Compound & Space group & Functional & Result \\
\hline
TaFeNiIr & Pmmm & r²SCAN & interband ε2 (3 eV) 26; interband ε2 (5 eV) 10 \\
Ba2ZnIn3 & Cm & r²SCAN & interband ε2 (3 eV) 15; interband ε2 (5 eV) 4.0 \\
ScRhAgAu & Pmmm & r²SCAN & mean interband ε2 from 800 to 2500 nm 25 \\
Co2Ga3 & P-3m1 & r²SCAN & absorption of a small sphere in water (400 to 700 nm) 17 μm²/μm³; absorption of a small sphere in water (700 to 1350 nm) 8.5 μm²/μm³ \\